Computed values

rhombohedral TaBiBa$_{2}$O$_{6}$, Ag$_{Ba}$, 1 out of 6 by DFT-PBEsol (remark: doubtful: the moment doesn't fit the electron count, so bands are partly filled on this k-mesh) → net spin magnetisation per cell 0.578 μ_B, maximum local spin moment 0.046 μ_B
Al$_{3}$P$_{2}$As (space group P1, no. 1), Al$_{i}^{0}$, 24-site supercell by DFT-PBEsol (remark: doubtful) → net spin magnetisation per cell 0.025 μ_B, maximum local spin moment 0.002 μ_B
trigonal ordered AlTe$_{0.25}$Se$_{0.25}$S$_{0.5}$ (space group P3m1), Zn$_{Al}$ defect (site 3 of 4), substituted fraction x = 1/16 by PBE+D3(BJ) (remark: doubtful: the moment doesn't fit the electron count, so bands are partly filled on this k-mesh) → net spin magnetisation per cell 0.556 μ_B, maximum local spin moment 0.077 μ_B
BaSrTi2O6 (space group Pm), As substituting for O (site 4 of 4), 1 in 18 by DFT-PBE (remark: doubtful: the moment doesn't fit the electron count, so bands are partly filled on this k-mesh) → net spin magnetisation per cell 0.500 μ_B, maximum local spin moment 0.393 μ_B
CuPt-ordered Ga$_{2}$PAs, Vac$_{Ga}^{0}$ (next to 3 As and 1 P), 28-site supercell by DFT (LDA) (remark: doubtful) → net spin magnetisation per cell 0.000 μ_B, maximum local spin moment 0.000 μ_B
Al$_{9}$Ga$_{3}$O$_{16}$N$_{2}$ (space group P1, no. 1), intermediate pair configuration by DFT (LDA) → net spin magnetisation per cell 2 μ_B, maximum local spin moment 0.899 μ_B
ZnSnSeTe (space group P3m1, no. 156), Cu$_{Sn}$ (3-fold site), 1 out of 8 by rev-vdW-DF2 (remark: doubtful: the moment doesn't fit the electron count, so bands are partly filled on this k-mesh) → net spin magnetisation per cell 0.553 μ_B, maximum local spin moment 0.108 μ_B
PdCs$_{2}$F$_{6}$ (space group Fm$\bar{3}$m, no. 225), Ag$_{Pd}$, 1 out of 4 by DFT-r2SCAN → net spin magnetisation per cell 1 μ_B, maximum local spin moment 0.431 μ_B
MgZnGeO4 (space group Imma), N substituting for O (next to 1 Ge, 1 Mg and 2 Zn), 1 in 16 by DFT (LDA) → net spin magnetisation per cell 1 μ_B, maximum local spin moment 0.574 μ_B
rhombohedral K$_4$ZnP$_2$ (potassium zinc phosphide) (space group R$\bar{3}$m), neutral zinc-site vacancy, calculated in a cell of 28 atoms by DFT-PBE → net spin magnetisation per cell 2 μ_B, maximum local spin moment 0.268 μ_B
GaAl$_{3}$P$_{4}$ (space group P$\bar{4}$3m, no. 215), Vac$_{P}^{0}$, 32-site supercell by DFT-PBE (remark: doubtful) → net spin magnetisation per cell 0.925 μ_B
BC$_{8}$, nanosheet, large pair separation by DFT-PBE (remark: doubtful) → net spin magnetisation per cell 0.220 μ_B, maximum local spin moment 0.016 μ_B, energy change ΔE on forming the pair from isolated defects 0.283 eV